Calculated properties

We ran r²SCAN+rVV10 on a surface Ru atom (bonded to H, 6 Al and 4 Ru, and to C of the adsorbate; 0.1 Å above the adsorbate-free surface's top heavy atom; one of 2 alike) beside intact adsorbed NiCp2 on clean RuAl(110) (surface coverage 1.00 nm⁻²) (remark: partly dissociated, with a bond stretched by over 18%) and found that its bonded Ru–H distance is 1.85 Å, its shortest Ru–Al bond length is 2.55 Å, its d_max(Ru–Al) is 2.63 Å, its shortest Ru–Ru bond is 2.92 Å, its max. Ru-Ru bond distance is 3.07 Å and its r(Ru_surf–C_ads) is 2.26 Å.
When a surface Ru atom (bonded to 2 H and 9 Ru, and to N of the adsorbate; 0.1 Å above the adsorbate-free surface's top heavy atom; one of 3 alike) beside reacted atomic N (turned into NH (with H from the slab, on Ru)) on Ru(0001), with a full layer of H in fcc hollows (coverage 0.99 per nm²) is calculated with r²SCAN+rVV10 (remark: other products may be lower), the bonded Ru–H distance is 1.85 Å, the shortest Ru–Ru bond is 2.61 Å, the max. Ru-Ru bond distance is 2.75 Å and the r(Ru_surf–N_ads) is 2.00 Å.